DFT results

Compound & Symmetry & System & Functional & Result \\
\hline
Ag2CdSnTe4 & I-42m, tetragonal & - & DFT (r2SCAN) & lattice constant a 6.458 Å; lattice constant c 13.03 Å; density 5.850 g/cm³; mean distance to the nearest neighbour 2.792 Å \\
Cu2CdPbS2Se2 & C2, monoclinic & +2.4% shear strain between [010] and [100] & DFT (r2SCAN) & mean distance to the nearest neighbour 2.396 Å; shortest distance from Se to its first shell of neighbours 2.440 Å; longest distance from Se to its first shell of neighbours 2.707 Å \\